crystal; space group; case; method; remark; result
barium mercury lead selenide BaHgPbSe3; P-6; -; DFT-PBE; -; CBM effective mass 0.68 m_e
Bi4Sb2Te5Se; P3m1; -; SevenNet-0+D3(BJ) (machine-learned potential); -; volume per atom 32 Å³/atom
Fe-Co-Pt compound Fe4CoPt3; I4/mmm; (001) biaxial strain, ε_∥ = +2.4%, ε_⊥ = 0; DFT (LDA); -; "D(E) averaged from about 0.2 eV below to about 0.2 eV above E_F 0.939 states/eV per atom; spin polarisation in the vicinity of the Fermi level -58.74 %; largest local spin magnetic moment μ_spin 2.840 μB"
magnesium zinc oxide MgZn3O4; I-42m; -; TPSS; -; heat of formation -1.7 eV per atom
In2AlGaSb3As; Cm; -; DFT-PBEsol; without LO-TO splitting; highest optical phonon frequency at Γ 322 cm^-1
Cs2HBr; P4/mmm; -; DFT-PBE; without LO-TO splitting; highest optical phonon frequency at Γ 449 cm^-1
nickel arsenide NiAs; P6_3/mmc; from an initial WZ structure; DFT-PBE; doubtful; "D(E) averaged from about 0.2 eV below to about 0.2 eV above E_F 0.768 states/eV per atom; mean magnitude of the group velocity on the Fermi surface 5.086 10⁵ m/s"
potassium tantalum oxide K3TaO8; I-42m; under biaxial strain of +1.5% in the (001) plane; r2SCAN+D3(BJ)-ATM; -; "frequency of the lowest Γ-point optical mode (negative values denote imaginary frequencies) 44.94 cm^-1; average electronic part of the relative permittivity 2.604; static refractive index n(0) averaged over directions 1.614; refractive index difference n_e − n_o 0.021"
hafnium titanium carbide HfTiC2; Pmmn; -; PET-MAD-S 1.6 (machine-learned potential); -; "VRH shear modulus G 176.2 GPa; Hill Young's modulus E_H 418.7 GPa; polycrystalline Poisson's ratio ν (Hill average) 0.188; polycrystalline P-wave velocity 7.089 km/s; polycrystalline transverse sound velocity 4.395 km/s; elastic Debye temperature θ_D 641.2 K"
TiSnS4; -; sheet, +2% biaxial strain in its plane; MACE-MPA-0 (machine-learned potential); -; "elastic strain energy 7.313 meV atom⁻¹; mean normal membrane stress (tension positive) 1.500 N/m"
Mn-Fe-Ni compound MnFe2Ni9; P4/mmm; (001) biaxial strain, ε_∥ = +2.25%, ε_⊥ = 0; DFT-PBEsol; -; calculated bandgap 0.0 eV
zinc-blende ScN; F-43m; -; DFT (LDA); doubtful: it includes the strain energy of another functional's geometry; ΔE relative to the B1 phase 410.6 meV atom⁻¹
Fe2Co3Ni3; P4mm; -; DFT-PBEsol; -; "unit-cell edge length a 3.486 Å; cell parameter along the c axis 6.951 Å; density 9.133 g/cm^3; nearest-neighbor distance averaged over all atoms 2.451 Å; shortest Fe–neighbor distance in the first coordination shell 2.439 Å; distance from Fe to its farthest first-shell neighbor 2.483 Å"
Ir-Cu compound IrCu; P-6m2; -; DFT-PBEsol; -; heat of formation 0.1 eV per atom
lead zirconium titanium oxide Pb2ZrTiO6; P4mm; -; DFT (r2SCAN); -; calculated bandgap 2.8 eV
Mn-Pt-Ga compound Mn2PtGa; Pmmm; -; LDA (VWN); -; total magnetic moment per atom 0.0 μB per atom